1. GeN4SnZn2 (I-4), Ga_Ge center, 1 out of 5: DFT (r2SCAN) length of lattice vector a 4.652 Å, c-axis length 9.193 Å, average distance from the dopant site to its 4 nearest neighbors 1.944 Å, volume change per atom 0.205 %
2. PbPt5Si (P4/mmm): DFT (r2SCAN) length of lattice vector a 3.995 Å, c-axis length 7.214 Å